- reaction Mo(PhMe)2* → Mo(PhMe)* + PhMe* on Mo(110) precovered with 9.1 O per nm², periodic surface cell of 1.75 square nanometres: optB88-vdW//rev-vdW-DF2 (remark: the same calculation in rev-vdW-DF2 missed its lab check on clean surfaces' barriers; includes a transfer of charge that depends on the cell, and is probably overstated; the barrier may be too high, as the path starts above the reactants' lowest state; the path may rise further; only an estimate, as no saddle converged) activation barrier from the adsorbed reactant 1.89 eV
- a shorted capacitor of tetragonal (P4mm) BaTiO3 (001) on SrO-ended SrRuO3(001) and under TiN(001), 17 cation planes thick, ending in TiO2, cubic perovskite SrRuO3 and rock-salt TiN strained to fit the film, abrupt single-domain model, polarized away from the top interface, reached by spontaneous reversal from the opposite polarity: r²SCAN+rVV10 (remark: not checked against measurements) mean out-of-plane polar cation-anion offset in the bulk 0.14 Å
- Ta (space group Im-3m), dissolved Bi: r2SCAN meta-GGA (remark: this method missed its lab check on differences between solutes) equilibrium activation energy of diffusion by vacancies, from its most stable site 3.73 eV
- AlN(10-10) with F on all top-layer Al sites and H on all top-layer N sites, one atom per site, recoil ejection of H from the surface, outward normal impulse on the hydrogen atom, bound to 1 surface nitrogen atom and recessed 0.64 Å from the highest atom, 0.93 nm² simulation cell at 0 K: RPBE on r²SCAN geometries (remark: not checked against measurements) frozen-atom removal energy (to take neutral H far away with every atom frozen) 4.98 eV
- Al<sub>3</sub>Ru<sub>2</sub> (space group I4/mmm), boron diffusing interstitially, highest saddle point along the three-dimensional migration path, B adjacent to 2 Ru and 2 Al: r2SCAN meta-GGA vibrational energy ħω of B in the fixed host (lower of two modes across the path) 82 meV, vibrational energy ħω of B in the fixed host (higher of two modes across the path) 112 meV
- TiC (titanium monocarbide) (space group Fm-3m), vacancy-assisted osmium migration, C-site substitutional–vacancy pair, vacancy also on the C site: PBEsol on r²SCAN geometries (remark: not checked against measurements; an upper bound; activation energies built on it missed their lab check) migration barrier (in all three dimensions) 1.75 eV, top of the highest hop in which the guest moves (above the lowest guest-vacancy pair) 0.86 eV
- hexagonal AlN (layered, basal planes fixed flat) with 12.5% Mg cation-site occupancy and a compensating N-site vacancy fraction of 4.17%, zero stress, one Al<sub>42</sub>Mg<sub>6</sub>N<sub>46</sub> special quasirandom structure (SQS): r²SCAN+rVV10 (remark: not checked against measurements) energy relative to the wurtzite phase 130.0 meV per formula unit
- the reaction Ir(C2H4)2(Cp)* + H* → Ir(C2H4)2* + CpH* on Ir(211) precovered with 5.5 H per nm², 1.82 nm² cell: harmonic transition-state theory on optB88-vdW//rev-vdW-DF2 (remark: the same calculation in rev-vdW-DF2 missed its lab check on clean surfaces' barriers; an adsorbate's ring lies on the surface, and has nearly left its metal; an earlier saddle may be higher; may be too fast, as any rise to the separated fragments isn't counted) log10 of the forward rate constant in s⁻¹ (200 °C, per site at unit coverages) 6.1, log10 of the forward rate constant in s⁻¹ (300 °C, per site at unit coverages) 7.3, log10 of the forward rate constant in s⁻¹ (400 °C, per site at unit coverages) 8.2
- Al on Si's site with added H near the interface of nitrided SiO2 on the polar faces of 4H-SiC, 4H-SiC (0001) Si-face/SiO<sub>2</sub> after nitridation, interface 1, 5.8 Å into the 4H-SiC: HSE06 hybrid DFT (remark: one site in one model; a metastable level; this method missed its lab check) transition level above valence band of 4H-SiC (-1/-2) 1.84 eV
- Mo_4 cluster on the clean α-MoO<sub>3</sub>(010) surface, most stable configuration found, no reaction with the surface: rev-vdW-DF2 (remark: the same calculation in r2SCAN+rVV10 missed its lab check; an atom lies within the surface; includes a change of depth between the clusters; a larger cell may hold a lower, longer shape) energy to split into adsorbed clusters of 2 and 2 atoms -1.07 eV
- zincblende aluminum arsenide (space group F-43m), Ti<sub>Al</sub>, most favourable atomic arrangement for each defect charge: DD-r²SCAN (remark: not checked against measurements) relaxation volume (charge -1, Fermi level at the valence band top) 9.4 Å³, relaxation volume (charge -1, Fermi level at the conduction band bottom) 12.3 Å³, slope of the formation energy with tensile biaxial strain in the (001) plane (charge -1, Fermi level at the valence band top) -48 meV/%, slope of the formation energy with tensile strain under uniaxial stress along [110] (charge -1, Fermi level at the valence band top) -24 meV/%
- ZnEt2 adsorbed on β-Si3N4(0001) with 6.0 Cl and 6.0 NH per nm², 0.67 intact molecules per nm²: r²SCAN+rVV10 (remark: at best metastable, as a reacted form is lower in r2SCAN+rVV10) shortest nonbonded distance from adsorbate Zn to surface Cl 3.24 Å
- substrate-free film of 7 cation layers cut parallel to (0001) from a wurtzite-type ZnO crystal (P63mc), 2×2 cell, with 2 × (OH⁻ added on the positive face and H⁺ added on the negative face), doped with 1 In for Zn and 1 N for O per 36 Å² cell, dopants in the outermost cation layer at the polarization's negative face: r²SCAN+rVV10 (remark: not checked against measurements) mean effective coordination number of In 3.9, mean bond length of In 2.039 Å, mean Bader charge of In 1.76 e, mean number of cations bound to NH 3, mean bond length of NH 1.96 Å, mean Bader charge of NH -1.02 e
- interstitial F near the a-Al<sub>2</sub>O<sub>3</sub>/a-InGaZnO<sub>4</sub> interface, site in a-Al<sub>2</sub>O<sub>3</sub> at 0.2 Å from interface no. 1, coordinated by 2 Al in the +1 state and by 3 Al in the -1 state: HSE06 hybrid DFT (remark: one site in one model; a metastable level; includes a wider rearrangement of the stack; involves a charge at which the stack's own anions bond to each other; the defect moves or rebonds away from this site; this method missed its lab check; includes rebonding) mass-weighted displacement ΔQ between the charge states (+1/0) 20.7 amu^½ Å
- W2C (space group P-31m), Ir migration by the vacancy mechanism, on W's site, paired with a vacancy of W: r2SCAN meta-GGA (remark: this method missed its lab check) activation energy of diffusion at a fixed vacancy concentration 2.50 eV
- baddeleyite (zirconium dioxide), nearest-neighbor F<sub>O</sub>–Y<sub>Zr</sub> pair, charge 0, on the O site with 3 Zr at 2.05 to 2.16 Å, atom: O with 2 Zr at 2.00 to 2.11 Å and 1 Y at 2.16 Å, 2.2 Å from the defect: HSE06 ΔSCF on r²SCAN geometries (remark: such values missed their lab check) core-level O 1s binding-energy shift (relative to the same site in the perfect crystal) -0.20 eV, core-level O 1s binding-energy shift (relative to the mean over O's sites in the perfect crystal) -0.45 eV
- non-crystalline In–Ga–Zn oxide with [In]:[Ga]:[Zn] = 3:1:2, O atom (bonded to 2 In and 2 Zn; 2.96 Å from the defect) at an O vacancy (charge 0; the missing O was bonded to 2 In, 1 Ga and 1 Zn; nearest metals In at 1.7 Å, Ga at 1.8 Å, In at 2.7 Å, Zn at 2.7 Å and Ga at 3.6 Å): r2SCAN meta-GGA (remark: such values missed their lab check; a learned potential made the glass) quadrupole coupling C_Q of ¹⁷O -3.99 MHz, field-gradient asymmetry η 0.57
- O/TiN(111) (1 ML in bulk-continuation N sites, 1/3 of the O present as OH), C atom (in C2H6Al; bonded to 3 H and Al; C-Al 1.99 Å) of the adsorbed product of the step O-H* + AlMe3 → O-AlMe2* + CH4, surface concentration Γ = 1.08 nm⁻²: r²SCAN ΔSCF on r²SCAN+rVV10 geometries (remark: not checked against measurements; an idealized termination; the product may have lower forms; the hole is probably overscreened in this small cell) core-level C 1s binding-energy shift (relative to C bonded to 3 H and Al in gaseous AlMe3, after adding the adsorbate-free surface's work function) -1.94 eV, final-state (screening) part of the C 1s shift (relative to C bonded to 3 H and Al in gaseous AlMe3, after adding the adsorbate-free surface's work function) -1.46 eV
- CH<sub>3</sub>CH<sub>2</sub>CH<sub>3</sub> on θ-CuAl<sub>2</sub>(101), Al/Cu termination: optB88-vdW//rev-vdW-DF2 (remark: the same calculation in rev-vdW-DF2 missed its lab check on binding energies) harmonic free energy of adsorption at 10 Pa (200 °C) 0.71 eV, harmonic free energy of adsorption at 10 Pa (300 °C) 0.92 eV, harmonic free energy of adsorption at 10 Pa (400 °C) 1.12 eV
- Pca2_1 HfO<sub>2</sub>(001) ferroelectric capacitor with Si-terminated CoSi<sub>2</sub>(001) electrodes under short-circuit boundary conditions, 8-cation-layer film, CaF2-type CoSi<sub>2</sub> electrodes strained to the film's lattice, monodomain, sharp interfaces, polarization referenced to the cubic fluorite phase: PBEsol on r²SCAN+rVV10 geometries (remark: the same calculation in r2SCAN+rVV10 missed its lab check; the electrode is strained by up to 5.6%; includes any change in the interface's bonding) change in the electron barrier on polarization switching (pointing away from the electrode minus toward it) 0.01 eV
- MFM capacitor at V = 0 (film: Pca21 ZrO<sub>2</sub> (001), both electrodes: TiN (111) with Ti termination), 8 cation planes thick, rock-salt TiN strained to fit the film, abrupt single-domain model, polarization counted from cubic fluorite, with 1/2 N added for each outermost cation at its top interface, polarized away from the top interface: r²SCAN+rVV10 (remark: not checked against measurements; includes any change in the interface's reconstruction) energy change from the stoichiometric interface (relative to N2 at 0 K, uncorrected) -3.79 eV per N added
- bare α-Al2O3(0001), ligand transfer O* + SO2Cl2 → O-SO2Cl* + Cl*, which hands Cl to a top Al atom (originally bonded to 3 O), 1.37 nm² cell: r²SCAN+rVV10 (remark: not checked against measurements; includes a rearrangement of the surface) reaction energy (from the separated reactants to the product) -2.67 eV
- non-crystalline In<sub>2</sub>O<sub>3</sub>, one He atom, at one cell's bottleneck, in a ring of 5 In and 5 O atoms, centred 1.41 Å from the nearest atom of the undisturbed glass, closest contact He to O 2.04 Å: r²SCAN+rVV10 (remark: a learned potential made the glass; bonds of the glass change) length of the hop over the barrier 3.5 Å, largest net move of an atom of the glass in the hop over the barrier 0.9 Å
- the gas-phase protolysis TaH3Cp2 + CH3OH → TaH3(CH3O)Cp + CpH: ωB97M-V//ωB97X-D3(BJ) Eckart tunneling factor at the highest transition state (100 °C) 2.2, Eckart tunneling factor at the highest transition state (200 °C) 1.6, Eckart tunneling factor at the highest transition state (300 °C) 1.4, Eckart tunneling factor at the highest transition state (400 °C) 1.3